Calculated properties

Formula & Symmetry & Method & Elastic shear modulus [GPa] & Modulus of elasticity [GPa] \\
\hline
ScNi₄Hg & F-43m, cubic & r2SCAN meta-GGA & 77 & 200 \\
rocksalt SrS & - & r2SCAN+rVV10 & 36 & 89 \\